Simulation summary

Calculations on FeCo3Ge (Cmcm) with DFT (LDA) yield a total magnetic moment per atom of 1.23 μ_B/atom.

With DFT-PBEsol, we obtain for SmRu2Si2(100) surface (I4/mmm, tetragonal) (4.2 Å film) a total magnetic moment per atom of 1.12 μ_B/atom.

With BEEF-vdW, we obtain for CrPd4Au4(100) surface (I4/mmm, tetragonal) (8.4 Å film) (remark: not the ground state) a total magnetic moment per atom of 0.41 μ_B/atom.

With DFT-HSE06, we obtain for Co3Ag (Pmmn, orthorhombic) a total magnetic moment per atom of 1.59 μ_B/atom.